{"formula": "cubic NbMo₂", "sg": "Fd3̄m", "xc": "DFT (r2SCAN)", "remark": "doubtful", "intrinsic resistivity at 300 K [μΩ cm]": 143.9}
{"formula": "hexagonal Ba₂SrCl₆", "sg": "P6̄2m", "xc": "r2SCAN+D3(BJ)-ATM", "remark": "without LO-TO splitting", "highest optical phonon frequency at Γ [cm^-1]": 233}
{"formula": "Al5PSb4", "sg": "R3m", "case": "at 3 GPa", "xc": "DFT (r2SCAN)", "theoretical band gap [eV]": 0.74}
{"formula": "Al8NP7", "sg": "P-4m2", "case": "at 3 GPa", "xc": "DFT-PBEsol", "V/N [Å³/atom]": 18.3}
{"formula": "hexagonal Nb₄Al₃", "sg": "P6/mmm", "xc": "HSEsol", "density of states within about 0.2 eV of the Fermi energy [states/eV per atom]": 0.611}
{"formula": "cubic ZrCu₂Sn", "sg": "Fm3̄m", "xc": "r2SCAN+SOC", "density of states within about 0.2 eV of the Fermi energy [states/eV per atom]": 0.394, "average band velocity magnitude at EF [10⁵ m/s]": 5.066}
{"formula": "tetragonal rhodium aluminide", "sg": "P4/mmm", "xc": "MACE-MPA-0 (machine-learned potential)", "V/N [Å³/atom]": 13.5}
{"formula": "half-Heusler HfRhBi", "case": "fixed HfRhSb cell", "xc": "DFT (LDA)", "theoretical minimum direct band gap [eV]": 0.962}
{"formula": "AlB2", "sg": "P6/mmm", "xc": "hybrid DFT (HSE06)", "V/N [Å³/atom]": 8.5}
{"formula": "Ba4PCl5", "sg": "Immm", "xc": "DFT (LDA)", "remark": "doubtful: it includes the strain energy of another functional's geometry", "formation energy from the elements [eV atom⁻¹]": -2.33}
{"formula": "L12 TiPd₃", "case": "+3% strain along the [111] axis, no transverse cell relaxation", "xc": "DFT-PBEsol", "remark": "without LO-TO splitting", "highest optical phonon frequency at Γ [cm^-1]": 219}
{"formula": "trigonal MgAs₂O₆", "sg": "P3̄1m", "case": "uniaxial strain ∥ [112̄0]: -2.4%", "xc": "SevenNet-l3i5 (machine-learned potential)", "strain-induced change in total energy [meV per atom]": 4.893, "uniaxial stress (tension positive) [GPa]": -6.262}